Simulation summary

Mg3Si2 (P4/mbm, tetragonal), V_Mg^{0} defect (4-fold site), 40-atom cell, Si-rich growth conditions; HSE06 hybrid DFT (remark: doubtful: it includes the strain energy of another functional's geometry); formation energy 1.19 eV
Cu2InAlO4 (Imm2, orthorhombic), Mg_Al defect, 1 out of 4; r2SCAN meta-GGA; computed widest gap near the Fermi level 1.230 eV; computed gap between filled and empty levels 0.000 eV
In2Ga2SeS3 (Fmm2); DFT (PBEsol); volume 22.9 Å³ per atom
Cs2NiCl5 (I4mm), neutral Cl vacancy (site 2 of 2), 32-atom cell; HSE06 hybrid DFT; computed gap between filled and empty levels 1.571 eV; net spin moment of the cell 5 μB; largest spin moment on one atom 1.679 μB
Pd8Si2P (P-1, triclinic); DFT (PBEsol); density of states within about 0.4 eV of the Fermi level 0.320 states/eV per atom
Pd2Te2SeS (P3m1), sheet, 3 layers; HISS; density of states within about 0.2 eV of the Fermi level 0.282 states/eV per atom
HfCu2Al (P63/mmc), neutral Al-on-Hf antisite, 32-atom cell, from the pure elements; DFT (PBEsol); formation energy 1.28 eV
TiCoNiZn (I-4m2); r²SCAN+rVV10; volume 11.9 Å³ per atom
Cd2HgS3(1 0 0) (Cmc21, orthorhombic), 18.6 Å slab; DFT (PBEsol); computed band gap 0.97 eV
RbNa2NiO2(1 0 0) (I4/mmm, tetragonal), 9.3 Å slab; HISS (remark: doubtful: this k-mesh is coarse for a metal); ionization potential 3.56 eV
YAgAl(10-10) (P-62m, hexagonal), 6.2 Å slab; vdW-DF3-opt2 (remark: doubtful: it includes the strain energy of another functional's geometry); surface energy 1.46 J/m²
MnFeAl2 (Fm-3m, cubic), V_Al^{0} defect, cell size N_atoms = 32; DFT (PBEsol); density of states within about 0.4 eV of the Fermi level 0.862 states/eV per atom; spin polarisation near the Fermi level -57.92 %; largest spin moment on one atom 2.592 μB
WMo2S4Te2 (Cm, monoclinic), two-dimensional structure, 1 layer thick; r²SCAN+D3(BJ); cleavage energy 0.45 J/m²
Pu2Ni2Sn (P4/mbm, tetragonal), Co_Ni defect, 12.5% Co doping; DFT (PBEsol) (remark: not the ground state; doubtful: differences from other cells or methods may come from unequal k-meshes, smearings or other settings); net spin moment of the cell 39.63 μB
Nb2Fe(1 0 0) (I4/mmm, tetragonal), 4.7 Å slab; N12; work function 3.60 eV
K2CdCl4 (C2/m, monoclinic); optB88-vdW; mean electron effective mass 0.43 electron masses